Simulation summary

Q: What does r²SCAN give for Si migration by the vacancy mechanism in Ru2Al3 (space group I4/mmm) (starting from Si on Ru's site and a vacancy of Ru, whose lowest pair has Si moved to Al's site) (remark: this method missed its lab check; may not be converged with the cell's size; an upper bound)?
A: The activation energy for diffusion with a frozen-in vacancy concentration is 2.02 eV.

Task: estimate the LAK on r2SCAN geometries result for InAlP2:Si (P-4m2, [Si] = 6.8×10²⁰ cm⁻³, 6.25% of In sites) (ordered alloy, periodically repeated neutral dopants, lattice constants fixed at the undoped r2SCAN values, no SOC) (remark: not checked against measurements; the sampled k-points may miss some valleys).
Answer: EF relative to the CB edge (undoped host, equal number of excess electrons, jellium countercharge) 0.247 eV

Q: What does PBEsol ΔSCF on r2SCAN+rVV10 geometries give for a surface Ti atom (bonded to 5 O, and to N of the adsorbate; 1.5 Å below the adsorbate-free surface's top heavy atom) beside intact adsorbed imidazole on hydroxylated (001) surface of anatase TiO2 with 4.7 terminal OH groups per nm² (at a coverage of 0.78/nm²) (remark: the real surface's full reconstruction is left out; less sure for a transition metal in a compound)?
A: The XPS chemical shift of Ti 2p3/2 from the substrate component is 0.01 eV.

Task: estimate the RPBE//rev-vdW-DF2 result for an adlayer of atomic Ni on Ni/Si-terminated NiSi(010) (axes b < a < c) (1.16 nm² of surface per periodic cell) (remark: not checked against measurements).
Answer: E_f per adsorbate at 0.9 nm⁻² (average, referenced to bulk Ni) -0.46 eV

Task: estimate the r2SCAN+rVV10 result for the band of the Ga-H stretch of GaH bonded to three N (2 modes per cell) at the reacting site before the step H* + H* → H2(g) (at two neighbouring top atoms (Ga-H and Ga-H); with H on three top atoms in four) on H-covered GaN(0001) (cell covering 1.0 square nanometres).
Answer: avg. bond length (stretching bonds) 1.549 angstrom and bond-projected interatomic force constant in Cartesian coordinates 13.1 eV/Å²

Task: estimate the r2SCAN ΔSCF on r2SCAN+rVV10 geometries result for a C atom (bonded to 3 H and N; C-N 1.47 Å; one of 2 alike) of intact adsorbed Sn(NMe2)4 on F-terminated Si(100)-(2×1) (one F per dimer atom) (at a coverage of 0.85/nm²) (remark: its lab check passed, but had no case like this; at best metastable, as a reacted form is lower).
Answer: C 1s core ionization energy (relative to the vacuum level of the surface with no adsorbate, calibrated using one experimental peak) 291.69 eV

Task: estimate the LAK on r2SCAN geometries result for a Zn atom (bonded to 4 O; 3.53 Å from the defect) at an O vacancy holding one H (charge +1; as H on metal; the missing O was bonded to 1 Ga and 2 Zn; nearest metals Ga at 1.8 Å, Zn at 1.9 Å, Zn at 2.6 Å, Zn at 3.4 Å and Ga at 3.4 Å) in amorphous Ga-Zn oxide (Ga:Zn = 1:2) (remark: such values missed their lab check; a learned potential made the glass).
Answer: ⁶⁷Zn quadrupole coupling constant (C_Q) 17.7 MHz

Q: What does PBE0-D3(BJ) on r2SCAN+rVV10 geometries give for the reaction Sn-O + CH3OH → Sn-OCH3 + H-O of one molecule with one Sn-O bond in SnO2 in non-crystalline form (for cleavage of one 1.93 Å bond selected for a low transition-state energy, where the attacked Sn has 5 O neighbors and the departing O has 2 Sn neighbors, with an Sn–O–Sn angle of 141°) (remark: the same calculation in r2SCAN+rVV10 missed its lab check on reaction energies; a learned potential made the glass; other bonds change too; the search is unsure in glasses with a metal; the attacked bond doesn't fully break)?
A: The reaction energy ΔE referenced to the isolated molecule and the bare glass, negative if favorable is 0.45 eV.

Q: What does transition-state theory on HSE06-D3(BJ)//r2SCAN+rVV10 give for the reaction O-InCl2* + H2O → O-InCl(OH)* + HCl (co-reactant's ligand exchange; following O-H* + InCl3 → O-InCl2* + HCl; the grafted In is bonded to one O and one OH of the surface) on hydroxylated (111) surface of bixbyite-type In2O3, bearing 3.4 bridging OH groups per square nanometre (cell cross-section 1.78 nm² parallel to the surface) (remark: r2SCAN+rVV10 missed its lab check on barriers; a higher saddle may lie on the way; the products lie above the transition state; the saddle may be that of another motion)?
A: The log10 of the rate coefficient in s⁻¹ for crossing the barrier out of the adsorbed state at 400 °C is 2.4.

Task: estimate the LAK on r2SCAN geometries result for an O atom (bonded to 2 In and 1 Ga; 2.75 Å from the defect) at an O vacancy with one H 2.9 Å away (charge -1; as H on metal; the missing O was bonded to 2 In and 2 Ga; the metals nearest to the vacant site are Zn at 0.9 Å, In at 2.2 Å, In at 2.4 Å, Ga at 2.6 Å and Zn at 3.4 Å) in In-Ga-Zn oxide (amorphous, 2:3:1 metal atomic ratio) (remark: such values missed their lab check; a learned potential made the glass; metals trap two of the electrons, and in HSE06 such forms are almost never as stable as charge +1).
Answer: C_Q(¹⁷O) 4.01 MHz

Q: What does HSE give for a C atom (bonded to 3 C at 1.52 to 1.56 Å; 0.5 Å from the defect's centre; 5.7 Å into the 4H-SiC from the interface at the Si face (0001) of 4H-SiC) at a Si vacancy (charge +1; spin moment 1 μB; 5.8 Å into the 4H-SiC from the interface at the Si face (0001) of 4H-SiC) in a stack of SiO2 on 4H-SiC(0001) and (000-1) (remark: one small model of the interface; atoms move off their sites)?
A: The C IAO charge (ground state) is -0.04 e.

Task: estimate the HSE06 (partly with r2SCAN force constants) + T-matrix and Boltzmann transport result for a strontium-for-gallium substitution in IGZO (ZnInGaO4) (space group R3m) (ordered model, q = -1, n_def = 1×10²⁰ cm⁻³, T = 300 K, BTE-RTA without phonon-carrier scattering) (remark: the same calculation in r2SCAN missed its lab check on dopants that give free carriers; the defect's scattering is probably a little low; the real, disordered material conducts heat much less well).
Answer: cut-off frequency below which phonon modes account for 50% of the lattice heat conduction 1.3 THz and phonon mean free path at 50% cumulative thermal conductivity 230 nm